According to r2SCAN, migration of the cobalt interstitial in A-type lanthanum oxide (path: the lowest for long-range travel within one plane, charge +1) (remark: the supercell may bias an open shell's anisotropy; not checked against measurements) has a migration barrier at a hydrostatic volume change of -1.5% of 1.123 eV, a migration barrier at a hydrostatic volume change of +1.5% of 0.819 eV, a migration barrier at -2% biaxial strain in the (001) plane of 1.092 eV, a migration barrier at +2% biaxial strain in the (001) plane of 0.797 eV, a migration barrier at -1% strain under uniaxial stress along [100] in the most favourable orientation of 0.931 eV and a migration barrier at +1% strain under uniaxial stress along [100] in the most favourable orientation of 0.921 eV. According to B3LYP-D4/C-PCM, TS2 of Ge–Si bond oxidation by H₂O₂(aq), Ge(SiH₃)₂(OH)–SiH₃ model cluster of SiGe (3 further explicit waters, etchant at 1 mol/L, multistep oxidation; at this point: H transfer) has a Ge-Si distance (bond to the leaving group) of 2.409 Å and a magnitude of the imaginary frequency of 567 cm-1. At the r²SCAN ΔSCF level, S on C's site next to interstitial H in 4H-SiC (P63mc) (4H polytype, charge +1, on the C site with 4 Si at 1.89 Å, atom: C with 4 Si at 1.85 to 1.90 Å, 3.1 Å from the defect) (remark: such values missed their lab check) shows a core-level C 1s binding-energy shift (relative to the same site in the perfect crystal) of 0.57 eV, a core-level C 1s binding-energy shift (relative to the mean over C's sites in the perfect crystal) of 0.54 eV, an initial-state part of the C 1s shift (relative to the same site in the perfect crystal) of 0.58 eV and a final-state (screening) part of the C 1s shift (relative to the same site in the perfect crystal) of -0.01 eV. At the r²SCAN+rVV10 level, a polar o-phase (Pca21) Hf₀.₅Zr₀.₅O₂ (001) film with 6 layers of metal ions and vacuum on both sides (polar axis c, Hf and Zr in alternate planes, 1×2 cell, with 2 × (OH⁻ added on the positive face and H⁺ added on the negative face), doped with 1 Mg for Hf and 1 O vacancy per 53 Å² cell, dopants in the middle layers) (remark: not checked against measurements; the doped film is only metastable; includes a rearrangement of a face) shows a solution energy (taking up rock-salt MgO and giving off monoclinic HfO2) of 1.046 eV per Mg. According to r²SCAN molecular dynamics, one impact of a neutral 50 eV Ar atom on (2×1)-reconstructed silicon (100) surface with one chlorine atom bonded to each dimer atom (incident at 55° from the normal, on a line that passes 0.91 Å from Cl 1.9 Å above the top and 1.65 Å from Si 1.2 Å below the top, slab at 0 K) (remark: one trajectory, not a mean) has a greatest depth of the Ar (below the host's highest atom, negative above it) of 0.52 Å, a closest approach of the projectile to any Cl atom of 1.51 Å, a closest approach of the projectile to any Si atom of 2.12 Å, a greatest recoil energy of any of the slab's Si atoms of 3.82 eV and a greatest recoil energy of any of the slab's Cl atoms of 18.05 eV. According to r2SCAN, Ti on a Hf site at the (011) twin boundary of monoclinic HfO₂ (charge 0, one solute atom per 1.13 nm²) (remark: not checked against measurements; the cut leaves faces that lie above the crystal's plain ones) has a Rice-Wang change in the work of separation per solute atom (negative if embrittling) (solute at its most stable site on either fracture surface) of -0.44 eV, a change in the work of separation per area (solute at its most stable site on either fracture surface) of -0.06 J/m² and a free-surface segregation energy from a substitutional site in bulk HfO2 (negative if bound) (solute at its most stable site on either fracture surface) of -0.86 eV. At the r2SCAN level, an O atom (bonded to 2 In and 2 Zn at 1.98 to 2.29 Å) in indium zinc oxide (amorphous, 1 In per 5 Zn) (defect-free, quenched sample 5) (remark: such values missed their lab check; a learned potential made the glass) shows a quadrupole coupling C_Q of ¹⁷O of -2.86 MHz and a field-gradient asymmetry η of 0.24. At the r2SCAN level, NbOI₂-structured monolayer NbOBr₂ (at +2% strain along the halogen-bridged axis with the other axis held, relaxed from a polar start) (remark: not checked against measurements) shows a 2D stress along the metal-oxygen chain axis (positive if tensile) of 0.10 N/m and a 2D stress along the halogen-bridged axis (positive if tensile) of 1.37 N/m.